Calculations on gas-phase ligand exchange between SiCl4 and SiH(CH3)3 to form SiHCl3 and SiCl(CH3)3 with ωB97X-D3(BJ) yield a d(Si-Cl) for the reacting bond of reactant 1 of 2.02 Å, a first-reactant Mayer bond order for the Si–Cl bond that undergoes reaction of 1.25, a Si partial charge in the first reactant (Hirshfeld scheme) of 0.34 e, a r(Si-H) for the reacting bond of reactant 2 of 1.49 Å, a Mayer bond order (MBO) of the reactive Si–H bond in the second reactant of 0.94 and a net atomic charge of Si in the second reactant from Hirshfeld analysis of 0.36 e.